First-principles data

[r²SCAN molecular dynamics] surface obtained by adding 13.5 F atoms per nm² to pristine Si(100) with tilted dimers in p(2×2) order, one impact of a neutral 25 eV Ar atom, incident along the normal, aimed at a point 0.1 Å from the middle of the widest gap between the top atoms, on a line that passes 1.44 Å from F 0.5 Å below the top and 0.89 Å from Si 3.5 Å below the top, slab at 0 K (remark: not checked against measurements; a longer run might end differently; one trajectory, not a mean): number of the slab's bonds left broken (between the atoms that remain, after relaxing) = 0.00, number of new bonds in the slab (between the atoms that remain, after relaxing) = 1